DFT results

PBEsol+D3(BJ) predicts that Ca$_{3}$O$_{4}$Sr (Pm-3m) (ε$_{biax}$ = +3% in the (001) plane, all other strains zero) has a lowest optical phonon at the zone centre (negative if imaginary) of 131.7 cm⁻¹, a mean electronic relative permittivity of 3.856, a long-wavelength refractive index (mean over directions) of 1.964 and a birefringence (extraordinary less ordinary index) of 0.006.

r²SCAN gives Sr2InO3Cl (P4/nmm) (on the lattice of Ba2InO3Cl) a lowest optical phonon at the zone centre (negative if imaginary) of -76.90 cm⁻¹, a mean electronic relative permittivity of 3.409, a long-wavelength refractive index (mean over directions) of 1.847 and a birefringence (extraordinary less ordinary index) of -0.056.

r²SCAN gives As$_{2}$GaInO$_{8}$ (P-1) (at the lattice parameters of InGaSb$_{2}$O$_{8}$) a lowest optical phonon at the zone centre (negative if imaginary) of -65.80 cm⁻¹.

GGA-PBEsol predicts that As$_{3}$Ga$_{5}$InP$_{3}$ (P3m1) has a lowest optical phonon at the zone centre (negative if imaginary) of 33.84 cm⁻¹, a mean lattice thermal conductivity at 300 K of 17.89 W/(m K), a lattice thermal conductivity across the c axis at 300 K of 21.61 W/(m K) and a mean lattice thermal conductivity at 300 K with a single isotope of each element of 18.23 W/(m K).

r²SCAN predicts that beta-C$_{2}$CuRb has a lowest optical phonon at the zone centre (negative if imaginary) of 42.94 cm⁻¹, a mean electronic relative permittivity of 3.617, a long-wavelength refractive index (mean over directions) of 1.902 and a birefringence (extraordinary less ordinary index) of 0.731.

HSE predicts that S$_{4}$TaW$_{2}$ (C2/m) has a lowest optical phonon at the zone centre (negative if imaginary) of 123.6 cm⁻¹.

r²SCAN predicts that Bi$_{2}$O$_{6}$PbTi (R3) (at the lattice parameters of PbBi$_{2}$ZrO$_{6}$) has a lowest optical phonon at the zone centre (negative if imaginary) of 62.88 cm⁻¹.

HSE predicts that BiCl$_{6}$Li$_{2}$Na (R3) (at the lattice parameters of NaLi$_{2}$BiBr$_{6}$) has a lowest optical phonon at the zone centre (negative if imaginary) of 50.36 cm⁻¹.

rigid-ion Morse (force field) gives 2H delafossite copper aluminum dioxide a lowest optical phonon at the zone centre (negative if imaginary) of -83.14 cm⁻¹.

GGA-PBEsol predicts that Ga$_{4}$MgO$_{7}$ (C2/c) (P = 6 GPa) has a lowest optical phonon at the zone centre (negative if imaginary) of 32.23 cm⁻¹, a mean electronic relative permittivity of 3.493 and a long-wavelength refractive index (mean over directions) of 1.869.

GGA-PBEsol gives C$_{3}$Hf$_{4}$TaV (P3m1) a lowest optical phonon at the zone centre (negative if imaginary) of -47.62 cm⁻¹.

GGA-PBEsol gives C49 titanium disilicide a lowest optical phonon at the zone centre (negative if imaginary) of 196.6 cm⁻¹.

MACE-MPA-0 (machine-learned potential) gives Bi2O2Te (I4/mmm) (+0.8% biaxial strain in the (001) plane) a lowest optical phonon at the zone centre (negative if imaginary) of 22.12 cm⁻¹.

PET-MAD-S 1.6 (machine-learned potential) gives In$_{2}$Pt$_{2}$Sn (P-3m1) a lowest optical phonon at the zone centre (negative if imaginary) of 47.06 cm⁻¹.

r²SCAN predicts that PbTe$_{3}$Zn$_{2}$ (Imm2) has a lowest optical phonon at the zone centre (negative if imaginary) of 26.64 cm⁻¹.

GGA-PBEsol gives Ba$_{2}$BiO$_{6}$Ta (R-3) (P = 15 GPa) a lowest optical phonon at the zone centre (negative if imaginary) of 46.68 cm⁻¹, a mean electronic relative permittivity of 5.773, a long-wavelength refractive index (mean over directions) of 2.403 and a birefringence (extraordinary less ordinary index) of -0.033.

r²SCAN gives FeInRh$_{2}$ (P4/mmm) a lowest optical phonon at the zone centre (negative if imaginary) of 133.3 cm⁻¹.

HSEsol+SOC gives AlW$_{2}$ (I4/mmm) (at the lattice parameters of V$_{2}$Al) a lowest optical phonon at the zone centre (negative if imaginary) of 177.4 cm⁻¹.

GGA-PBEsol gives PtRhSnZn (Pmmm) a lowest optical phonon at the zone centre (negative if imaginary) of 67.46 cm⁻¹.

GGA-PBEsol gives HfZrCrMo3 (R3m) a lowest optical phonon at the zone centre (negative if imaginary) of 137.4 cm⁻¹.

GGA-PBEsol predicts that Ta4Pd (I4/mmm) has a lowest optical phonon at the zone centre (negative if imaginary) of 88.73 cm⁻¹.

LDA+U predicts that RuP4 (C2221) has a lowest optical phonon at the zone centre (negative if imaginary) of 148.4 cm⁻¹.

DFT-LDA predicts that β-beryllium monoxide has a lowest optical phonon at the zone centre (negative if imaginary) of 181.1 cm⁻¹.

GGA-PBEsol gives 27R-carborundum (uniaxially strained by -1% along [0001]) a lowest optical phonon at the zone centre (negative if imaginary) of 98.85 cm⁻¹, a mean electronic relative permittivity of 7.169, a long-wavelength refractive index (mean over directions) of 2.677 and a birefringence (extraordinary less ordinary index) of 0.041. In the lab, unstrained SiC (6H, P63mc) shows a refractive index of 2.655. In the lab, unstrained SiC (phase not stated) shows an electronic permittivity of 6.65 (298 K) and a size of the birefringence of 0.043 (visible).